MgZr3 [#59] | PBEsol | formation energy 0.04 eV/atom